At the DFT-HSE06 level, the (100) surface plane of Ca4BiTe2I (space group I4/mmm) (6.3 Å slab) shows a computed band gap of 2.24 eV. At the HSEsol level, a thin film exposing the (100) face of RuRh8 (≈8-Å-thick layer, film plane {110} in the underlying cubic frame, outermost Rh exchanged for Au) shows a computed band gap of 0.00 eV. At the DFT-r2SCAN level, the (100) surface plane of TiBi2 (space group Fddd) (7.2 Å slab) shows a computed band gap of 0.00 eV. At the vdW-DF2 level, Cd3Hg2S4Te (space group Imm2) shows a computed band gap of 0.00 eV. At the HSEsol level, the (010) surface plane of Ga3Al2P5 (space group Imm2) (9.6 Å slab) shows a computed band gap of 1.62 eV. According to HSEsol, the (11-20) surface plane of Ga2AlB2As5 (space group R3m) (7.5 Å slab) has a computed band gap of 1.43 eV. At the DFT-r2SCAN level, the (11-20) surface plane of LaPtPdIn (space group P-6m2) (6.9 Å slab) shows a computed band gap of 0.00 eV. At the DFT-HSE06 level, the (010) surface plane of Ru3GaAl2 (space group Cmmm) (12.6 Å slab) shows a computed band gap of 0.00 eV. At the AM05 level, FePtCu (space group Imm2) shows a computed band gap of 0.00 eV. At the DFT-r2SCAN level, CaAuGa (space group C2/m) shows a computed band gap of 0.00 eV. According to DFT-HSE06, the (11-20) surface of YHfN2 (space group R-3m) (4.9 Å film) has a computed band gap of 0.00 eV. At the DFT-HSE06 level, the (010) surface plane of La3Ni2Ge2 (space group Immm) (8.6 Å slab) shows a computed band gap of 0.00 eV. At the DFT-r2SCAN level, a (100) film of YIr2P2 (about 8 Å thick (on the ordered crystal's own axes), with Co for the outermost Ir) shows a computed band gap of 0.00 eV. At the rev-vdW-DF2 level, the (100) surface plane of RuWO5 (space group Pmma) (5.8 Å slab) shows a computed band gap of 0.00 eV. At the TM level, the (100) surface plane of RbMgSb (space group P4/nmm) (7.3 Å slab) shows a computed band gap of 0.73 eV. According to mBEEF, SrLa3MgIn3 (space group R3m) has a computed band gap of 0.00 eV. According to HSE06+D3(BJ), a free-standing 2D crystal of SnHgSe2 (space group R3m) (1 layer thick) has a computed band gap of 0.89 eV. According to HSE12, Hf5N4 (space group I4/m) has a computed band gap of 0.00 eV. According to DFT-r2SCAN, W3TaNb2Pt6 (space group C2/m) has a computed band gap of 0.00 eV. At the HLE17 level, the (100) surface plane of Mo3CrC4 (space group Imm2) (5.7 Å slab) shows a computed band gap of 0.00 eV. At the N12 level, a thin film exposing the (10-10) face of CaPtAl (approximately 12 Å thick, indexed in the unit cell of the ordered structure) shows a computed band gap of 0.00 eV. At the DFT-PBEsol level, the (100) surface of theta-Al2O3 (space group C2/m) (17.2 Å film) shows a computed band gap of 4.33 eV. Experiment gives bulk Al2O3 (θ, C2/m) a band gap of 7.4 eV. According to PBEsol+DMFT, the (010) surface plane of Mn3Fe2Co (space group Cmm2) (3.9 Å slab) has a computed band gap of 0.00 eV. At the DFT-HSE06 level, the (11-20) surface plane of CsHgTlCl6 (space group P312) (3.4 Å slab) shows a computed band gap of 4.47 eV.